{"compound": "amorphous InGaZnO4 with a low mass density of 5.53 g cm⁻³", "system": "In atom (with a share of the trapped electrons; neighbours O at 2.14, 2.21, 2.24 and 2.36 Å; nearest metal Ga at 2.80 Å; 1.82 Å from the defect) at an O vacancy (charge 0; the missing O was bonded to 1 In, 1 Ga and 1 Zn; nearest metals Ga at 1.6 Å, In at 1.8 Å, Zn at 1.9 Å, Zn at 3.1 Å and Zn at 3.1 Å)", "method": "r2SCAN", "remark": "such values missed their lab check, which had only other elements; a learned potential made the glass; includes a lasting rearrangement of the glass", "nuclear quadrupole interaction constant C_Q(¹¹⁵In) [MHz]": -190, "quadrupole asymmetry parameter η": 0.42}